Simulation summary

r2SCAN+rVV10 predicts that BaSiH$_{2}$ in Pnma, No. 62 has a V/N of 18 A^3/atom.
DFT (r2SCAN) gives BaZnGa in Pmma a V/N of 29 A^3/atom.
DFT (r2SCAN) gives LiBSe2 in I-42d a bulk elastic modulus of 59 GPa.
DFT (r2SCAN) predicts that Sr2CoSbO6 in Cmc21 has a magnetic moment of 0.0 μB per atom.